* Al2Ga2In3As7 [P1], neutral antisite As on the Ga sublattice (As_Ga) (site 2 of 2), 28-atom host supercell: r²SCAN average outward displacement of the defect's nearest neighbors 0.130 angstrom, maximum change in position of a host atom 0.167 angstrom